Sb in a dilute Ag–Sb alloy at 375 °C and −1.4 GPa
functional: PBEsol barriers and modes in the five-frequency model
remark: positive pressure is hydrostatic tension
log10 of the impurity diffusion coefficient in cm² s⁻¹: -15.01

In in a dilute Ag–In alloy at 505 °C and −1.5 GPa
functional: PBEsol barriers and modes in the five-frequency model
remark: positive pressure is hydrostatic tension
log10 of the impurity diffusion coefficient in cm² s⁻¹: -13.43

Sb in Cu at 300 °C and +1.5 GPa
functional: PBEsol barriers and modes in the five-frequency model
remark: positive pressure is hydrostatic tension
log10 of the impurity diffusion coefficient in cm² s⁻¹: -16.47

Tl in Cu at 250 °C and −1.5 GPa
functional: PBEsol barriers and modes in the five-frequency model
remark: positive pressure is hydrostatic tension
log10 of the impurity diffusion coefficient in cm² s⁻¹: -19.88

Ag in Rh at 770 °C
functional: PBEsol barriers and modes in the five-frequency model
log10 of the impurity diffusion coefficient in cm² s⁻¹: -20.21

Al in a dilute Ag–Al alloy at 400 °C and −1.5 GPa
functional: PBEsol barriers and modes in the five-frequency model
remark: positive pressure is hydrostatic tension
log10 of the impurity diffusion coefficient in cm² s⁻¹: -15.18

Si in a dilute Al–Si alloy at 265 °C and −1.5 GPa
functional: PBEsol barriers and modes in the five-frequency model
remark: positive pressure is hydrostatic tension
log10 of the impurity diffusion coefficient in cm² s⁻¹: -15.33

Tl in a dilute Ag–Tl alloy at 370 °C and +0.2 GPa
functional: PBEsol barriers and modes in the five-frequency model
remark: positive pressure is hydrostatic tension
log10 of the impurity diffusion coefficient in cm² s⁻¹: -14.36

Au in a dilute Al–Au alloy at 225 °C and +0.6 GPa
functional: PBEsol barriers and modes in the five-frequency model
remark: positive pressure is hydrostatic tension
log10 of the impurity diffusion coefficient in cm² s⁻¹: -13.87

Pb in a dilute Ag–Pb alloy at 360 °C and +0.6 GPa
functional: PBEsol barriers and modes in the five-frequency model
remark: positive pressure is hydrostatic tension
log10 of the impurity diffusion coefficient in cm² s⁻¹: -13.76

dilute Al in Cu (600 °C)
functional: PBEsol barriers and modes in the five-frequency model
log10 of the impurity diffusion coefficient in cm² s⁻¹: -13.62

Sb in a dilute Ir–Sb alloy at 800 °C and +0.9 GPa
functional: PBEsol barriers and modes in the five-frequency model
remark: positive pressure is hydrostatic tension
log10 of the impurity diffusion coefficient in cm² s⁻¹: -21.45

Sn in a dilute Ag–Sn alloy at 500 °C and +0.6 GPa
functional: PBEsol barriers and modes in the five-frequency model
remark: positive pressure is hydrostatic tension
log10 of the impurity diffusion coefficient in cm² s⁻¹: -11.88